DFT results

1. ordered CsI1.5Br0.5 [No. 8]: r²SCAN (remark: doubtful: the cell and its end members may not have kept one structure) energy of mixing from CsBr2 and CsI2 in the C2/m structure -20.31 meV/atom